DFT results

Ta adatom on free-standing single-layer hexagonal BN with a four-atom vacancy (one N plus its three nearest neighbours) whose 6 rim atoms are singly H-terminated, activated state for permeation through the membrane | r²SCAN+rVV10 | distance from the sheet's mid-plane: 0.00 angstrom | net Bader charge of Ta: 0.49 e | Hirshfeld-partitioned spin magnetization on Ta: 2.36 Bohr magnetons | total magnetisation: 3 Bohr magnetons | shortest Ta–N distance d$_{min}$: 2.11 angstrom | energy cost of deforming the sheet: 2.00 eV